Calculated properties

Q: What does transition-state theory with Eckart tunneling on ωB97M-V//ωB97X-D3(BJ) give for the gas-phase abstraction Ta(CH3)3Cl2 + Br → Ta(CH2)(CH3)2Cl2 + HBr (remark: not checked against measurements)?
A: The log10 of the high-pressure-limit rate constant (cm³ molecule⁻¹ s⁻¹) at 100 °C is -17.7, the log10 of the high-pressure-limit rate constant (cm³ molecule⁻¹ s⁻¹) at 200 °C is -16.3, the log10 of the high-pressure-limit rate constant (cm³ molecule⁻¹ s⁻¹) at 300 °C is -15.3 and the log10 of the high-pressure-limit rate constant (cm³ molecule⁻¹ s⁻¹) at 400 °C is -14.6.